Simulation summary

Task: estimate the r²SCAN result for half-Heusler ErNiSb (remark: signs depend on the cell's orientation).
Answer: ions' part of the Pockels coefficient (r41) -0.72 pm/V

Q: What does r2SCAN and r2SCAN+rVV10 give for MoS4Se4W3 (space group P-6m2, No. 187) (remark: signs depend on the cell's orientation)?
A: The ions' part of the Pockels coefficient (r22) is 0.02 pm/V.

Q: What does r²SCAN give for stannite Cu2ZnSiS4 (space group I-42m) (remark: signs depend on the cell's orientation)?
A: The ions' part of the Pockels coefficient (r41) is 0.70 pm/V and the ions' part of the Pockels coefficient (r63) is 0.23 pm/V.

Q: What does r²SCAN give for La2MgO2Se2 (space group P-4m2) (remark: signs depend on the cell's orientation)?
A: The ions' part of the Pockels coefficient (r51) is 0.13 pm/V and the ions' part of the Pockels coefficient (r13) is 0.29 pm/V.

Task: estimate the r²SCAN result for BiGaO3 (space group Cm, No. 8) (remark: signs depend on the cell's orientation).
Answer: ions' part of the Pockels coefficient (r62) 16.1 pm/V, ions' part of the Pockels coefficient (r11) 12.4 pm/V, ions' part of the Pockels coefficient (r42) -12.8 pm/V, ions' part of the Pockels coefficient (r21) 10.9 pm/V, ions' part of the Pockels coefficient (r33) -1.74 pm/V and ions' part of the Pockels coefficient (r31) 2.24 pm/V

Task: estimate the r2SCAN and r2SCAN+rVV10 result for AlGaP2S8 (space group P222, No. 16) (remark: signs depend on the cell's orientation).
Answer: ions' part of the Pockels coefficient (r52) 0.15 pm/V, ions' part of the Pockels coefficient (r41) 0.00 pm/V and ions' part of the Pockels coefficient (r63) -0.17 pm/V

Task: estimate the r²SCAN result for ordered ZnSe0.2S0.8 (space group I-4m2, No. 119) (remark: signs depend on the cell's orientation).
Answer: ions' part of the Pockels coefficient (r13) 0.42 pm/V and ions' part of the Pockels coefficient (r51) 0.41 pm/V

Q: What does r²SCAN give for cristobalite-type AsBO4 (remark: signs depend on the cell's orientation)?
A: The ions' part of the Pockels coefficient (r13) is -0.78 pm/V, the ions' part of the Pockels coefficient (r63) is -0.27 pm/V, the ions' part of the Pockels coefficient (r51) is -0.52 pm/V and the ions' part of the Pockels coefficient (r41) is -0.12 pm/V.